crystal  system  method  remark  ¹⁷O quadrupolar coupling constant C_Q [MHz]  quadrupolar asymmetry parameter ηQ
InGaZnO4 (amorphous, low density, 5.53 g/cm³)  O atom (bonded to 3 In and 1 Zn at 2.10 to 2.29 Å), undefected host, quenched structure no. 5  r2SCAN meta-GGA  such values missed their lab check; a learned potential made the glass  2.27  0.58